When the reaction O-Hf(MeCp)2(OMe)* + H2O → O-Hf(MeCp)(OH)(OMe)* + MeCpH (co-reactant's ligand exchange; following O-H* + Hf(MeCp)2Me(OMe) → O-Hf(MeCp)2(OMe)* + CH4; the grafted Hf is bonded to one O of the surface) on α-cristobalite SiO₂(101) with 4.9 Q3 silanols (single Si-OH) per nm² (surface supercell of 1.63 nm²) is calculated with transition-state theory on HSE06-D3(BJ)//r2SCAN+rVV10 (remark: r2SCAN+rVV10 missed its lab check on barriers; a higher saddle may lie on the way), the log₁₀ of the first-order rate constant for reaction from the adsorbed state, in s⁻¹, at 300 °C is 2.8 and the log₁₀ of the first-order rate constant for reaction from the adsorbed state, in s⁻¹, at 400 °C is 4.3. We ran transition-state theory on ωB97M-V//r2SCAN+rVV10 with a CCSD(T) cluster correction on the etch step (*Si)2(*SiH)SiF + HF(g) + HF(g) → (*Si)2SiF2 + *SiH2 + HF(g) (HF breaking the Si-Si dimer bond, with a second HF as the proton's relay) on Si(100)-(2×1), with one H on each dimer atom (1.18 nm² cell) (remark: r2SCAN+rVV10 missed its lab check on barriers) and found that its log10 of the first-order rate constant in s⁻¹ for reaction of the adsorbed reactant at 25 °C is -16.6, its log10 of the first-order rate constant in s⁻¹ for reaction of the adsorbed reactant at 250 °C is -4.5 and its log10 of the first-order rate constant in s⁻¹ for reaction of the adsorbed reactant at 600 °C is 1.9. When the reaction Ge-H* + AlMe3 → Ge-AlMe2* + CH4 (ligand exchange on a hydrogen-ended surface) on H-passivated Ge(100)-(2×1), each dimer atom bonded to one H (surface supercell of 1.28 nm²) is calculated with transition-state theory on ωB97M-V//r2SCAN+rVV10 with a CCSD(T) cluster correction (remark: not checked against measurements), the log₁₀ of the first-order rate constant for reaction from the adsorbed state, in s⁻¹, at 300 °C is 3.5 and the log₁₀ of the first-order rate constant for reaction from the adsorbed state, in s⁻¹, at 400 °C is 5.0. When the reaction SiH3CH3(g) → SiH2CH3* + H* (dissociative adsorption) at neighbouring atoms of two dimers in one row (bare Ge and bare Ge) on clean Si(001) 2×1 (surface supercell of 2.36 nm²) is calculated with transition-state theory on rev-vdW-DF2//r2SCAN+rVV10 (remark: r2SCAN+rVV10 missed its lab check on barriers; a state with two lone dangling bonds may have a lower, spin-polarized form), the log₁₀ of the first-order rate constant for reaction from the adsorbed state, in s⁻¹, at 800 °C is 9.3 and the log₁₀ of the first-order rate constant for reaction from the adsorbed state, in s⁻¹, at 1000 °C is 9.7. When the reaction N-H* + AlMe2(OiPr) → N-AlMe(OiPr)* + CH4 (first ligand exchange) on β-phase Si₃N₄(0001) with surface group densities of 6.0 nm⁻² (NH₂) and 6.0 nm⁻² (NH) (surface supercell of 1.50 nm²) is calculated with transition-state theory on ωB97M-V//r2SCAN+rVV10 (remark: r2SCAN+rVV10 missed its lab check on barriers), the log₁₀ of the first-order rate constant for reaction from the adsorbed state, in s⁻¹, at 100 °C is -6.8, the log₁₀ of the first-order rate constant for reaction from the adsorbed state, in s⁻¹, at 200 °C is -2.6, the log₁₀ of the first-order rate constant for reaction from the adsorbed state, in s⁻¹, at 300 °C is 0.1 and the log₁₀ of the first-order rate constant for reaction from the adsorbed state, in s⁻¹, at 400 °C is 2.0. We ran transition-state theory on rev-vdW-DF2//r2SCAN+rVV10 on the reaction Si2H6(g) → SiH3* + SiH3* (dissociative adsorption; SiH3 goes to the Si atom and SiH3 to the C atom) at the two atoms of one dimer (bare Si and bare C) on otherwise H-covered Si(001)-2×1 (2.36 nm² cell) (remark: r2SCAN+rVV10 missed its lab check on barriers) and found that its log₁₀ of the first-order rate constant for reaction from the adsorbed state, in s⁻¹, at 800 °C is 9.6 and its log₁₀ of the first-order rate constant for reaction from the adsorbed state, in s⁻¹, at 1000 °C is 9.9. When the reaction GeH4(g) → GeH3* + H* (dissociative adsorption; GeH3 goes to the Ge atom and H to the Si atom) at the two atoms of one dimer (bare Si and bare Ge) on adsorbate-free Si₀.₇₅Ge₀.₂₅(001)-(2×1) with its in-plane lattice constrained to that of Si (−1.0%) (surface supercell of 2.36 nm²) is calculated with transition-state theory on rev-vdW-DF2//r2SCAN+rVV10 (remark: r2SCAN+rVV10 missed its lab check on barriers; one random arrangement of the alloy; other bonds change too), the log₁₀ of the first-order rate constant for reaction from the adsorbed state, in s⁻¹, at 800 °C is 10.9 and the log₁₀ of the first-order rate constant for reaction from the adsorbed state, in s⁻¹, at 1000 °C is 11.2. When the ligand transfer F* + AlCl(CH3)2 → CH3* + AlFCl(CH3), which hands CH3 to a top Al atom (originally bonded to 5 F) on five-coordinate site of α-AlF₃(01-12) (cell area 1.92 nm²) is calculated with transition-state theory on HSE06-D3(BJ)//r2SCAN+rVV10 (remark: r2SCAN+rVV10 missed its lab check on barriers; a higher saddle may lie on the way; the products lie above the transition state; the saddle may be that of another motion), the log10 of the first-order rate constant in s⁻¹ for reaction of the adsorbed reactant at 150 °C is 2.1, the log10 of the first-order rate constant in s⁻¹ for reaction of the adsorbed reactant at 250 °C is 3.9 and the log10 of the first-order rate constant in s⁻¹ for reaction of the adsorbed reactant at 350 °C is 5.0. When the reaction AsH2C(CH3)3(g) → AsHC(CH3)3* + H* (dissociative adsorption; AsHC(CH3)3 goes to the In atom and H to the P atom) at two top atoms that surface each other across a trough (bare In and bare P) on clean InP(110) (1.47 nm² cell) is calculated with transition-state theory on r2SCAN+rVV10 (remark: this method missed its lab check on barriers), the log10 of the first-order rate constant in s⁻¹ for barrier crossing from the adsorbed state at 400 °C is 10.3, the log10 of the first-order rate constant in s⁻¹ for barrier crossing from the adsorbed state at 550 °C is 10.7 and the log10 of the first-order rate constant in s⁻¹ for barrier crossing from the adsorbed state at 700 °C is 11.1.